DFT results

With DFT (r2SCAN), we obtain for tetragonal Mo8B4H (P-42m) a net magnetic moment μ of 0.00 μB per atom. Calculations on tetragonal bismuth oxychloride with HSE06+D3 yield an E_f of -1.35 eV atom⁻¹. As measured, BiOCl (P4/nmm) has a formation enthalpy of -369 kJ/mol (tetragonal).